DFT results

Q: What does Stillinger-Weber (force field) give for ordered Cd0.5Hg0.5Se0.5Te0.5 (space group Pmm2, #25) (+3% equibiaxial strain in (010), other strain components zero)?
A: The strain energy per atom is 18.18 meV/atom and the mean in-plane stress (negative in compression) is 2.990 GPa.